Computed values

(101) face of alpha-cristobalite SiO$_2$ carrying 4.9 hydroxyls per square nanometre as single silanols, C atom (in C2H6In; bonded to 3 H and In; one of 2 alike) of the adsorbed product of the step O-H* + InMe3 → O-InMe2* + CH4, adsorption density 0.61 nm⁻² by PBEsol ΔSCF on r²SCAN+rVV10 geometries (remark: not checked against measurements; the product may have lower forms) → core-level C 1s binding-energy shift (relative to C bonded to 3 H and In in gaseous InMe3) -0.05 eV